Simulation summary

scission of the Si–Si bond in the Si native oxide model cluster SiH(OSiH₃)₂-SiH₃ by aqueous NH₂O⁻, with 3 extra explicit water molecules and 1 M etchant, via an associative route
functional: ωB97M-V/SMD//B3LYP-D4
remark: this method missed its lab check
electronic energy of the reactant complex relative to the separated reactants: -45.7 kJ/mol
electronic energy of the first transition state relative to the separated reactants (Si-O forms and H transfer): -35.1 kJ/mol
electronic energy of the first intermediate relative to the separated reactants (adduct): -96.6 kJ/mol
electronic energy of the second transition state relative to the separated reactants (Si-Si breaks): -70.5 kJ/mol
electronic energy of the second intermediate relative to the separated reactants (with the bond broken and a new group on the center): -75.6 kJ/mol
electronic energy of the third transition state relative to the separated reactants (H transfer): -40.2 kJ/mol

hexagonal lanthanum oxide, V_O–Y_La center, charge -1, spin 1/2, on the O site with 6 La at a mean 2.73 Å, about C1 symmetry, nucleus: Y with 6 O at 2.22 to 3.05 Å, part of the defect, 5.19 Å from the atom with the most spin
functional: HSE06
remark: this charge is never the stable one; the defect's images may have set the spin's place; the isotropic part lacks core polarization
principal ⁸⁹Y hyperfine value (smallest in size): -0.69 MHz
principal ⁸⁹Y hyperfine value (middle in size): -1.03 MHz
principal ⁸⁹Y hyperfine value (largest in size): -3.84 MHz

shorted capacitor of monoclinic (P21/c) ZrO2 (001) between RuAl(110) electrodes, 8 cation planes thick, clamped to the polar phase's lattice, twofold axis a along the polar phase's long axis, CsCl-type RuAl strained to fit the film, abrupt single-domain model
functional: RPBE on r2SCAN+rVV10 geometries
remark: not checked against measurements
out-of-plane electric field in the film (magnitude): 0.4 MV/cm

Ga dangling bond (backed by two As and one O) with added O near the interface of Al2O3 on cation-terminated In0.5Ga0.5As(001), 0.4 Å into the In₀.₅Ga₀.₅As from interface 1, its upper cation-terminated (001) face against Al₂O₃
functional: HSE06
remark: one site in one model; the passivant also bonds to other atoms
net spin moment (charge state +1): 0.00 μB
length of the O atom's shortest bond, to As (charge state +1): 1.777 Å
intrinsic atomic orbital (IAO) charge of the O atom (charge state +1): -0.79 e

a-Ga-Zn-O (cation ratio Ga:Zn = 1:2), O atom (of a hydroxyl; neighbours Zn at 1.97 Å (which has 4 O), Zn at 2.07 Å (4 O), Zn at 2.08 Å (4 O); H at 0.973 Å; 0.97 Å from the defect) at interstitial H (charge +1; as a hydroxyl; nearest metals Zn at 2.5 Å, Zn at 2.5 Å, Zn at 2.5 Å, Zn at 2.8 Å and Zn at 2.8 Å), broadening of 1 eV, energy axis shifted so the ZnO peak matches experiment
functional: r2SCAN with half a core hole
remark: not checked against measurements; a learned potential made the glass
peak cross-section of the O K-edge absorption (1st of 3 peaks): 1.33 Mb
peak cross-section of the O K-edge absorption (2nd of 3 peaks): 1.49 Mb
peak cross-section of the O K-edge absorption (3rd of 3 peaks): 0.56 Mb

aqueous TaO(OH)₂-OTaO(OH)₂ + OH⁻ reaction (Ta–O cleavage, Ta₂O₅ cluster model), hydrolysis route, +1 explicit H2O, 1 M etchant
functional: ωB97M-V/C-PCM//B3LYP-D4
remark: this method missed its lab check; includes the metal's uptake of water; the metal may hold too few waters; with so few waters the separated reactants lie too high, so the etchant seems too reactive; forms with a further bridge, which can be much lower, were left out
Gibbs energy of the reactant complex relative to the separated reactants (25 °C): -174.7 kJ/mol
Gibbs energy of the transition state relative to the separated reactants (Ta-O breaks, 25 °C): -112.3 kJ/mol
Gibbs energy of the product complex relative to the separated reactants (25 °C): -106.8 kJ/mol

freestanding (100)-oriented antipolar Pbca Hf₀.₅Zr₀.₅O₂ thin film with a thickness of 6 cation layers, 10.0 x 5.2 x 5.1 Å reference cell for hkl, interleaved Hf and Zr planes, top and bottom surfaces each with 3 H₂O adsorbed per 27 Å² cell
functional: one-shot HSE06 on r2SCAN+rVV10 orbitals and geometries
remark: the same calculation in r2SCAN+rVV10 missed its lab check; the bare film is only metastable
energy change from the bare film (per H2O taken up, negative if favorable): -1.188 eV

h-boron nitride, C_N–C_B center, at the measured lattice, charge -1, spin 1/2, about C2v symmetry, nucleus: C with 1 C at 1.40 Å and 2 B at 1.48 Å, part of the defect, 1.4 Å from the atom with the most spin
functional: HSE06
isotropic ¹³C hyperfine coupling a: -27.0 MHz
axial ¹³C hyperfine coupling b (A∥ = a + 2b): 1.09 MHz
net spin on the atom (in its Voronoi cell): 0.006 electrons
net s spin on the atom (in its PAW sphere): -0.004 electrons
net p spin on the atom (in its PAW sphere): -0.020 electrons

a Si vacancy near the interface of Al2O3 on 4H-SiC(0001), 3.3 Å into the 4H-SiC from interface 1, the Si face, (0001), of 4H-SiC against Al2O3, at a site bonded to 4 C
functional: HSE06
remark: one site in one model; the defect moves or rebonds away from this site
net spin moment (charge state 0): 2 μB
shortest distance across the vacancy, C-C (charge state 0): 1.56 Å
largest Hirshfeld spin of one atom, on C (charge state 0): 0.48 μB

HfO₂/SiO₂/Si(001), O atom (bonded to 2 Si at 1.61 Å with an angle of 134°; 2.6 Å from the defect's centre; 1.3 Å into the amorphous SiO2 from the Si/SiO2 interface at the channel's upper face) at interstitial O (charge 0; 0.8 Å into the Si from the Si/SiO2 interface at the channel's upper face) in a stack
functional: r2SCAN ΔSCF on HSE06 geometries
remark: atoms' shifts narrowly missed their lab check; one small model of the interface
core-level O 1s binding-energy shift (relative to the mean line inside the amorphous SiO2 on the channel's upper face without the defect): -0.36 eV

reaction Al(CH3CH(CH2)CH3)(EtCp)* → Al(CH3CH(CH2)CH3)* + (EtCp)* on Al-terminated Ni2Al3(10-11)
functional: optB88-vdW//rev-vdW-DF2
remark: the same calculation in rev-vdW-DF2 missed its lab check; an adsorbate's ring lies on the surface, and has nearly left its metal; no saddle, as the path falls straight to the products
energy of the proposed path's top above the adsorbed reactant: 0.18 eV

H2O adsorbed on Mo(321) precovered with 1.2 PhEt per nm², 1.67 nm² cell, PhEt: ethylbenzene
functional: rev-vdW-DF2
remark: this method missed its lab check on clean surfaces; the clean surface's cell may differ in width
change in adsorption energy from the clean surface (positive if weaker): 0.02 eV

vacancy-compensated Ca-doped Pca2₁ HfO₂, Ca on 6.25% of cation sites and vacancies on 3.12% of O sites, 0% biaxially strained (111) film, disorder represented by a single Hf₃₀Ca₂O₆₂ SQS, concerted polarization flip, polar and spacer layers exchanging roles
functional: PBEsol
remark: not checked against measurements
switching barrier: 65.0 meV per formula unit
energy of the reversed state relative to the start, with the dopants left in place: 44.7 meV per formula unit
spontaneous polarization (half the charge switched along c): 47.2 μC/cm²

6-coordinate surface site on α-AlF₃(011̄2), ligand transfer F* + Sn(acac)2 → acac* + SnF(acac), which hands acac to a top Al atom (originally bonded to 6 F), 1.92 nm² supercell
functional: ωB97M-V//r2SCAN+rVV10
remark: r2SCAN+rVV10 missed its lab check on barriers; a lower path may exist; the saddle may be that of another motion
activation barrier (from an intermediate): 1.31 eV
transition-state energy (relative to the separated reactants): -1.25 eV
reverse barrier (from the adsorbed products): 2.54 eV

aluminum arsenide, V_As–Si_Al center, lowest-energy configuration for each charge state
functional: HSE06
remark: not checked against measurements
lowest principal value of the elastic dipole (positive if it expands the crystal) (charge 0): -17.1 eV
middle principal value of the elastic dipole (positive if it expands the crystal) (charge 0): -17.1 eV
highest principal value of the elastic dipole (positive if it expands the crystal) (charge 0): 0.3 eV

hexagonal molybdenum phosphide in P6̄m2, no. 187, freestanding 1.12 nm thick membrane with (101̄0) surface orientation, made, asymmetric slab of 8 atomic layers, ordered O adlayer of 9.7 atoms/nm² on the P-terminated top surface, T = 300 K, transport along [0001]
functional: PBEsol + non-self-consistent spin-orbit coupling on rescaled r2SCAN geometries
remark: not checked against measurements
ballistic conductance per width: 7.10 G₀/nm
ballistic conductance per cross-sectional area: 0.494 ×10¹⁵ S/m²
ratio to the bulk's ballistic conductance per area: 0.653
ratio to the bulk's conductivity (at the same constant relaxation time): 0.350
ratio to the clean film's ballistic conductance (along the same crystal direction): 0.829

Al in Fm-3m, Mo on Al's site
functional: r2SCAN
magnetic moment of Mo: 0 μB
relaxation volume: -3.2 Å³
shortest Mo-Al distance: 2.78 Å

non-crystalline SiOₓ of composition x = 1.75 (Si₄₀O₇₀ cell), reaction Si-Si + NH3 → Si-NH2 + H-Si of one molecule with one Si-Si bond, at the first-order saddle point, one 2.31 Å Si–Si bond taken as typical, attacked Si bonded to 3 O and 1 Si, leaving Si to 3 O and 1 Si angled at 104°, 112°, 113° from the bond
functional: r2SCAN+rVV10
remark: the glass is a bond-switching model; other bonds change too
Bader charge of the attacked Si: 2.96 e
Bader charge of the leaving Si: 2.44 e
Bader charge of the molecule's N: -1.42 e
Bader charge of the transferred H: -0.03 e

hydroxylated (101) face of α-cristobalite SiO₂ with 4.9 OH nm⁻² present as single silanols, band of the Si-O stretch of OH bonded to Si (mixed with the bend of OH bonded to Si; motion of the slab's own bonds; the higher in wavenumber of 2 such; one mode per cell) at the reacting site before the step O-HfCl2(OH)* + H2O → O-HfCl(OH)2* + HCl (earlier: HfCl4 binds at O-H and loses Cl as HCl, then H2O replaces the grafted group's Cl with OH, releasing HCl), 1.6 nm² surface cell
functional: PBEsol
mean length of the stretching bonds: 1.620 Å

3C-silicon carbide, Mg_Si center, total magnetic moment 1 μB for q = -1 and 0 μB for q = -2
functional: DD-r2SCAN
remark: from an extrapolated curve; such barriers missed their lab check, and real ones can be far lower
classical capture barrier from the configuration-coordinate curves (hole capture at charge -2): 0.88 eV

the reaction MoCp2* + H* → Mo(Cp)* + CpH* on Si-terminated hexagonal MoSi2(10-11)
functional: RPBE//rev-vdW-DF2
remark: this method puts whole depositions too far uphill; the surface itself rearranges
reaction energy (each species adsorbed separately): -0.94 eV

pristine (110) facet of rutile-type TiO₂, surface Ti atom (bonded to 5 O, and to O of the adsorbate; 1.3 Å below the adsorbate-free surface's top heavy atom; one of 2 alike) beside reacted acetic acid (split into C2H3O2 (on Ti) and H (on O)), θ = 0.87 nm⁻²
functional: PBEsol ΔSCF on r2SCAN+rVV10 geometries
remark: other products may be lower; less sure, as electrons probably drifted into a level that the hole pulls down; less sure for a transition metal in a compound
core-level Ti 2p3/2 binding-energy shift (relative to the substrate's own line): 0.18 eV

a free-standing (0001) film of 6 cation layers cut from wurtzite (P63mc) GaN, 2×2 cell, with 1 × (NH2⁻ added on the positive face and H⁺ added on the negative face) per 35 Å² cell
functional: r2SCAN+rVV10
remark: not checked against measurements; without spin, though a triplet is lower in r2SCAN+rVV10; it may have no barrier to the lower form; only metastable
mean bond length of N bound to 4 cations (at the polarization's positive face): 1.97 Å
mean Bader charge of N bound to 4 cations (at the polarization's positive face): -1.59 e
mean bond length of NH2 bound to 2 cations (at the polarization's positive face): 2.09 Å
mean Bader charge of NH2 bound to 2 cations (at the polarization's positive face): -0.57 e

cubic niobium carbide in Fm3̄m, no. 225, Ge_C center, chemical potentials bounded by the elemental phases or spontaneous vacancy formation, competing compounds not considered
functional: optB86b-vdW on r2SCAN geometries
remark: not checked against measurements
solution energy (Nb-rich, Ge from bulk Ge): 3.45 eV
solution energy (C-rich, Ge from bulk Ge): 3.57 eV

first TS in the Sc-O bond-breaking reaction of HF₂⁻(aq) with the Sc₂O₃ model cluster ScF₂(H₂O)-OSc(OH)₂(H₂O), 3 further explicit waters, etchant at 1 mol/L, a path on which the metal first binds the new group; at this point: Sc-F forms
functional: B3LYP-D4/C-PCM
Sc-O distance (bond to the leaving group): 2.080 Å
magnitude of the imaginary frequency: 120 cm-1
Sc-F distance (forming bond): 2.790 Å
angle between the forming bond and the bond to the leaving group: 76 degrees

TS2 for cleavage of the Ti–O bond of the TiO₂ model cluster Ti(OH)F₂-OTi(OH)₃ by HCl in water, 3 further explicit waters, etchant at 1 mol/L, its parts already together, a path on which the metal first binds the new group; at this point: Ti-O breaks
functional: ωB97M-V/SMD//B3LYP-D4
Ti-O Wiberg bond order (bond to the leaving group): 0.04
intrinsic atomic orbital charge on the central Ti: 1.50 e
intrinsic atomic orbital charge on the leaving O: -0.77 e

SiHI₂_ad on the Si termination of tetragonal WSi₂(112) already bearing O adatoms at an areal density of 12.9 nm⁻², supercell area of 1.24 nm²
functional: rev-vdW-DF2
remark: the surface itself rearranges; may include a further rebuilding of the surface
shortest bond from adsorbate I to surface Si: 2.76 Å
shortest bond from adsorbate Si to surface Si: 2.38 Å
longest I-Si bond length within the adsorbate: 2.55 Å
Si-H bond length within the adsorbate: 1.49 Å

amorphous In-Ga oxide (In:Ga = 2:1), Ga atom (neighbours O at 1.95, 1.98, 1.99, 1.99 and 2.01 Å; H at 1.75 Å; nearest metal In at 2.97 Å; 1.75 Å from the defect) at an O vacancy holding one H (charge -1; as H on metal; the missing O was bonded to 2 In and 1 Ga; nearest metals Ga at 1.5 Å, In at 2.0 Å, In at 2.6 Å, In at 3.2 Å and Ga at 3.2 Å)
functional: r2SCAN
remark: not checked against measurements; a learned potential made the glass; it may ionize in a larger cell; metals trap two of the electrons, and in HSE06 such forms are almost never as stable as charge +1; without the cell's charged background, about 0.2 eV higher per unit of positive charge; with the core hole its sign may differ
initial-state Ga 1s binding-energy shift (relative to its element's mean in the defect-free film): -0.19 eV
initial-state Ga 1s binding-energy shift (relative to the same atom without the defect): -0.13 eV

oxidation of the Si-C bond in the SiC-or-SiCO model cluster SiF₃-CH₂SiH₃ by H₂SO₅ in water, nonconcerted oxidation, 3 additional explicit H₂O, 1 M preformed etchant complex
functional: PBE0-D3(BJ)/SMD//B3LYP-D4
remark: this method missed its lab check
Gibbs energy of the reactant complex relative to the separated reactants (25 °C): 27.3 kJ/mol
Gibbs energy of the intermediate relative to the separated reactants (adduct, 25 °C): 66.2 kJ/mol
Gibbs energy of the second transition state relative to the separated reactants (C-O forms, Si-C breaks, O-O breaks and H transfer, 25 °C): 125.6 kJ/mol
Gibbs energy of the product complex relative to the separated reactants (25 °C): -275.1 kJ/mol

TS for inward diffusion of N into the stepped Rh(211) surface, most weakly held atom of an adsorbed N layer, 5.6 atoms per nm² (4 per cell), remainder left on the surface, between the shallow (≤ 2.15 Å) and deeper (2.15–4.3 Å) minima, both lowest-energy sites
functional: rev-vdW-DF2
vibrational frequency of N in the fixed host (lower of two modes across the path): 629 cm⁻¹
vibrational frequency of N in the fixed host (higher of two modes across the path): 759 cm⁻¹

amorphous Al₂O₃ film on amorphous InGa₃Zn₂O₈, Al atom (bonded to 5 O at 1.80 to 1.99 Å; 3.2 Å from the defect's centre; 0.1 Å into the amorphous InGa3Zn2O8 from the interface) at an O vacancy with added S (charge +2; 1.4 Å into the amorphous InGa3Zn2O8 from the interface) in a stack
functional: PBEsol ΔSCF on HSE06 geometries
remark: atoms' shifts narrowly missed their lab check; one small model of the interface; includes a wider rearrangement of the stack; an unsure alignment; atoms move off their sites; the frozen core made Al's shifts 12% off in test molecules
core-level Al 2p binding-energy shift (relative to the same atom without the defect): 1.01 eV
initial-state part of the Al 2p shift (relative to the same atom without the defect): 1.13 eV
final-state (screening) part of the Al 2p shift (relative to the same atom without the defect): -0.12 eV

substitutional Si on the W site in amorphous WSi₂, mean value over the sites sampled
functional: PBEsol on r2SCAN geometries
remark: not checked against measurements; a learned potential made the glass; some hops differ from the host atom's; only 2 sites gave a value; sites were chosen for an easy hop of the host's atom
binding energy to a neighbouring W vacancy (positive if they attract): 0.16 eV
activation energy of the vacancy hop relative to W's own (barrier difference less binding): -1.09 eV